DFT results

When cubic Fe3Zn [Pm-3m] is calculated with HSE06, the DOS within ~0.2 eV of E_F is 0.713 states/eV per atom, the spin polarization near E_F is -70.28 % and the largest local magnetic moment (spin contribution) is 3.125 Bohr magnetons.

When hexagonal Hf4AlSnC2 [P-6m2] is calculated with optB88-vdW, the DOS within ~0.2 eV of E_F is 0.311 states/eV per atom.

When orthorhombic Zr4LiCu [Cmmm] is calculated with AM05, the DOS within ~0.2 eV of E_F is 0.642 states/eV per atom.

We ran AM05 on trigonal LuAu2AgGa2 [P-3m1] and found that its DOS within ~0.2 eV of E_F is 0.392 states/eV per atom.

We ran PBEsol on orthorhombic Ba2Co2RhAuB4 [C222] and found that its DOS within ~0.2 eV of E_F is 0.426 states/eV per atom, its G_Hill is 55.79 GPa, its Young's modulus E in the Hill approximation is 140.7 GPa, its Poisson's ratio ν_H in the Hill approximation is 0.261, its longitudinal sound speed in the polycrystalline material is 4.751 km s⁻¹ and its speed of sound (shear waves, polycrystal) is 2.702 km s⁻¹.

We ran LDA on orthorhombic RuTe5 [Cmmm] (at 1.5 GPa) and found that its DOS within ~0.2 eV of E_F is 0.633 states/eV per atom.

We ran PBEsol on hexagonal ZrZnIn [P6_3/mmc] and found that its DOS within ~0.2 eV of E_F is 0.832 states/eV per atom, its Drude ħω_p (rms average over x, y and z) is 3.607 eV, its Drude plasma energy ħω_p along the c axis is 4.106 eV, its ρ_0λ averaged over transport directions is 14.38 10⁻¹⁶ Ω m², its bulk resistivity × MFP, basal plane is 16.33 10⁻¹⁶ Ω m² and its product of resistivity and electron mean free path along the c direction is 11.61 10⁻¹⁶ Ω m².

When trigonal Mg6Ir2Rh [P-3m1] is calculated with HSEsol, the DOS within ~0.2 eV of E_F is 0.274 states/eV per atom.

When rhombohedral Pt3Au2 [R-3m] (shear strain of +3% between the [11-20] and [0001] directions) is calculated with PBEsol, the DOS within ~0.2 eV of E_F is 0.987 states/eV per atom, the strain energy is 1.472 meV per atom and the shearing stress (τ) is 1.006 GPa.

When In3GaP2Sb2 [R3m] is calculated with SG4, the DOS within ~0.2 eV of E_F is 0.038 states/eV per atom.

We ran HSE06 on Hf3VN4 [P-6m2] and found that its DOS within ~0.2 eV of E_F is 0.345 states/eV per atom.

When hexagonal vanadium monoselenide (VSe) [P6_3/mmc] is calculated with PBEsol (remark: not the ground state), the DOS within ~0.2 eV of E_F is 0.964 states/eV per atom, the ⟨v_F⟩ is 2.248 10⁵ m/s, the spin polarization near E_F is 43.17 % and the largest local magnetic moment (spin contribution) is 1.816 Bohr magnetons.

We ran HSEsol on cubic MgAuPtAl [F-43m] (in the MgRhPtAl lattice) and found that its DOS within ~0.2 eV of E_F is 0.220 states/eV per atom and its ⟨v_F⟩ is 14.13 10⁵ m/s.

We ran PBEsol on tetragonal Ba2IrO4 [I4/mmm] (-0.5% uniaxial deformation along [110]) and found that its DOS within ~0.2 eV of E_F is 0.509 states/eV per atom, its strain energy is 0.187 meV per atom and its uniaxial stress σ (positive in tension) is -0.828 GPa.

We ran AM05+SOC on tetragonal CaGa3Al [I4mm] and found that its DOS within ~0.2 eV of E_F is 0.208 states/eV per atom.

We ran LAK on Ta5Pd2 [I4/mmm] (+2.4% biaxial strain in the (001) plane, other dimensions held) and found that its DOS within ~0.2 eV of E_F is 0.856 states/eV per atom.

When tetragonal YOs2GeAs [I4mm] is calculated with HSE06, the DOS within ~0.2 eV of E_F is 0.290 states/eV per atom, the G_Hill is 93.07 GPa, the Young's modulus E in the Hill approximation is 236.9 GPa, the C11 is 317.5 GPa, the C12 is 115.2 GPa and the C13 is 104.8 GPa.

We ran HSE06 on cubic Cu7Ge [Fm-3m] (remark: doubtful: the k-mesh, or the interpolation on it, may be too coarse) and found that its DOS within ~0.2 eV of E_F is 0.234 states/eV per atom.

When tetragonal HfZnAl2 [P4/mmm] is calculated with LDA, the DOS within ~0.2 eV of E_F is 0.248 states/eV per atom, the ⟨v_F⟩ is 8.289 10⁵ m/s, the Drude ħω_p (rms average over x, y and z) is 5.863 eV, the ab-plane unscreened plasma frequency is 5.731 eV, the Drude plasma energy ħω_p along the c axis is 6.119 eV and the ρ_0λ averaged over transport directions is 13.80 10⁻¹⁶ Ω m².

We ran HSE06 on monoclinic Ca2ZnCd3Ga2Al2 [C2] (shear strain of +0.75% between the [001] and [010] directions) and found that its DOS within ~0.2 eV of E_F is 0.265 states/eV per atom, its strain energy is 0.122 meV per atom and its shearing stress (τ) is 0.239 GPa.

When Zr2SSeTe2 [P3m1] (-0.5% uniaxial strain along [11-20]) is calculated with r2SCAN+D3(BJ)-ATM, the DOS within ~0.2 eV of E_F is 0.131 states/eV per atom, the strain energy is 0.201 meV per atom and the uniaxial stress σ (positive in tension) is -0.424 GPa.

We ran r2SCAN+D3(BJ) on FeS [P4/nmm] (+1% uniaxial strain along [100]) and found that its DOS within ~0.2 eV of E_F is 0.447 states/eV per atom, its ⟨v_F⟩ is 3.563 10⁵ m/s, its strain energy is 0.353 meV per atom and its uniaxial stress σ (positive in tension) is 0.840 GPa.

We ran SCAN on inverse Heusler Fe2CoSi [F-43m] (+1.5% biaxial strain in the (001) plane) and found that its DOS within ~0.2 eV of E_F is 0.350 states/eV per atom, its ⟨v_F⟩ is 4.473 10⁵ m/s, its spin polarization near E_F is 57.72 % and its largest local magnetic moment (spin contribution) is 2.787 Bohr magnetons.

We ran LDA on Ti2InC MAX phase (-2.25% uniaxial deformation along [0001]) and found that its DOS within ~0.2 eV of E_F is 0.306 states/eV per atom, its strain energy is 6.171 meV per atom and its uniaxial stress σ (positive in tension) is -6.005 GPa.

When rhombohedral VB3 [R-3m] (in the WB3 lattice) is calculated with PBEsol, the DOS within ~0.2 eV of E_F is 0.492 states/eV per atom.

When orthorhombic AuPd [Pmmn] is calculated with PBEsol (remark: doubtful: the average over energy may be far from the value at the Fermi level itself, and can even change the other way), the DOS within ~0.2 eV of E_F is 0.983 states/eV per atom and the ⟨v_F⟩ is 3.166 10⁵ m/s.

We ran PBEsol on CoPdCu2N [P4/mmm] (-4.5% biaxial strain in the (001) plane) and found that its DOS within ~0.2 eV of E_F is 0.680 states/eV per atom, its spin polarization near E_F is -63.66 %, its largest local magnetic moment (spin contribution) is 1.297 Bohr magnetons and its average in-plane stress (σ_xx + σ_yy)/2 (tensile > 0) is -18.88 GPa.

We ran PBEsol on tetragonal LiCu2BiS4 [I-42m] and found that its DOS within ~0.2 eV of E_F is 0.458 states/eV per atom.

When A15 Ti3Ir [Pm-3n] is calculated with HSE12s, the DOS within ~0.2 eV of E_F is 0.899 states/eV per atom.

When tetragonal Sr2CoAuP [P4/mmm] is calculated with r2SCAN-L, the DOS within ~0.2 eV of E_F is 0.526 states/eV per atom.

When rhombohedral NaCO3 [R-3c] is calculated with HSE06 (remark: doubtful: the average over energy may be far from the value at the Fermi level itself, and can even change the other way), the DOS within ~0.2 eV of E_F is 0.697 states/eV per atom.

We ran HSE06 on tetragonal ordered HgS0.2Se0.8 [I4/mmm] and found that its DOS within ~0.2 eV of E_F is 0.327 states/eV per atom.